Within r²SCAN+rVV10, MgScVS4 (Cm) is found to have a magnetic moment of 0.29 μB/atom.
LaFe2Si2 (I4/mmm) was studied in r2SCAN, where its magnetic moment equals 0.00 μB/atom.
AlRuO<sub>3</sub> (P2/c, monoclinic) was studied in r2SCAN, where its density equals 6.11 g/cm³, its energy above competing phases equals 132 meV/atom and its cohesive energy equals 5.74 eV/atom.
Within r2SCAN, LaGa<sub>3</sub>O<sub>3</sub> (P-3, trigonal) is found to have a density of 5.63 g/cm³, an energy above competing phases of 242 meV/atom, a cohesive energy of 4.87 eV/atom and a states at Fermi level of 0.08 per eV per atom.